First-principles data

## S_Co substitutional defect at the Σ5 (310)[001] symmetric tilt GB in CoSi₂ (fluorite), substituted for Co where the boundary is most open, one solute atom per 0.89 nm² of grain boundary
DFT (r2SCAN) results
remark: not checked against measurements; a lower, rearranged form isn't counted; the solute relaxes over 1 Å off that site
solute binding energy relative to a substitutional site in bulk CoSi₂, negative if bound: 0.03 eV